According to LDA, ordered In0.25Al0.75Se (space group P6_3mc) has an effective mass of electrons of 0.45 mₑ.